{"formula": "SrCaO₄", "sg": "C2/m", "xc": "r²SCAN", "enthalpy of formation [eV atom⁻¹]": -2.09}
{"formula": "Nb₂HfH₄", "sg": "I4₁/a", "xc": "PBEsol", "bulk modulus B0 [GPa]": 172}
{"formula": "B2 ScAl", "sg": "Pm-3m", "xc": "PBEsol", "calculated density [g/cm³]": 3.19, "E_hull (compound itself excluded from the hull) [meV per atom]": -44, "DOS at EF [per eV per atom]": 0.38}
{"formula": "Fe4CoGa", "sg": "P4/mmm", "case": "(001) surface", "xc": "r²SCAN", "surface energy per unit area [J/m^2]": 1.79}
{"formula": "GaCd₂CuTe₄", "sg": "I4̄", "xc": "HSE06", "average volume per atom [Å3/atom]": 31.2}
{"formula": "Co₆FeMn₅", "sg": "Cmmm", "xc": "r²SCAN", "highest magnetic moment on any atom [μB]": 3.07, "spontaneous magnetization [T]": 2.14, "absolute value of the spin polarization at EF [%]": 83, "energy gain of the FM state over the most stable alternative spin configuration [meV per magnetic atom]": 26}
{"formula": "(010)-oriented AlMgON surface", "sg": "Pca2₁", "xc": "r²SCAN", "ionization potential (IP) [eV]": 4.22}
{"formula": "Cr2O(PO4)", "sg": "C2/c", "xc": "HSE06", "calculated electronic band gap [eV]": 2.68}